rev-vdW-DF2 run on van der Waals stack of 4 WSe₂ monolayers in the order AbA, BcB, CaC, BcB, site order: bottom to top, uppercase = anion (remark: not checked against measurements) finished: mean on-site electrostatic potential of layer 2 with respect to that of layer 1 (layers labeled from the bottom) = -42.9 mV, mean on-site electrostatic potential of layer 3 with respect to that of layer 2 (layers labeled from the bottom) = -51.7 mV, mean on-site electrostatic potential of layer 4 with respect to that of layer 3 (layers labeled from the bottom) = 41.0 mV
HSE06 on r2SCAN+rVV10 geometries run on 4-layer MoS₂ with AbA BcB CbC AcA stacking, site order: bottom to top, uppercase = anion (remark: not checked against measurements) finished: mean on-site electrostatic potential of layer 2 with respect to that of layer 1 (layers labeled from the bottom) = -43.7 mV, mean on-site electrostatic potential of layer 3 with respect to that of layer 2 (layers labeled from the bottom) = 0.0 mV, mean on-site electrostatic potential of layer 4 with respect to that of layer 3 (layers labeled from the bottom) = 43.7 mV
optB86b-vdW run on 5-layer stack of WS2 in AbA BcB AbA BcB CbC stacking, site order: bottom to top, uppercase = anion (remark: not checked against measurements) finished: mean on-site electrostatic potential of layer 2 with respect to that of layer 1 (layers labeled from the bottom) = -48.8 mV, mean on-site electrostatic potential of layer 3 with respect to that of layer 2 (layers labeled from the bottom) = 56.4 mV, mean on-site electrostatic potential of layer 4 with respect to that of layer 3 (layers labeled from the bottom) = -57.3 mV, mean on-site electrostatic potential of layer 5 with respect to that of layer 4 (layers labeled from the bottom) = -7.9 mV
rev-vdW-DF2 run on 5-layer stack of BN in Ab Bc Ca Ac Ca stacking, site order: bottom to top, uppercase = anion (remark: not checked against measurements) finished: mean on-site electrostatic potential of layer 2 with respect to that of layer 1 (layers labeled from the bottom) = 163.0 mV, mean on-site electrostatic potential of layer 3 with respect to that of layer 2 (layers labeled from the bottom) = 141.1 mV, mean on-site electrostatic potential of layer 4 with respect to that of layer 3 (layers labeled from the bottom) = 3.0 mV, mean on-site electrostatic potential of layer 5 with respect to that of layer 4 (layers labeled from the bottom) = -28.4 mV